{"formula": "SiSSe", "sg": "I-4m2", "xc": "MACE-MPA-0+D3(BJ) (machine-learned potential)", "formation energy [eV per atom]": -0.51}
{"formula": "RbFeF6", "sg": "R-3", "xc": "r2SCAN", "G_Hill [GPa]": 9.66, "Young's modulus E in the Hill approximation [GPa]": 24.78, "c11 [GPa]": 38.35, "c12 [GPa]": 10.52, "c13 [GPa]": 6.45, "c33 [GPa]": 47.24}